Calculated properties

Ga2TeS2 in I4_1md by r2SCAN+rVV10 -> crystallographic density Dx 4.34 g/cm3, energy relative to competing phases -18 meV per atom, cohesive energy 3.63 eV per atom